First-principles data

* C7H10N2 (P2_1/c, #14): r2SCAN+rVV10 with HSE06 band edges p type limit above valence band 0.48 eV
* monoclinic Y2O3, (20-1) face, outermost layer O, subsurface O and 2 Y: r2SCAN meta-GGA surface energy 0.91 J/m² [experiment: Y2O3 (monoclinic, C2/m): mean surface energy = 2.78 J/m² (surface enthalpy)]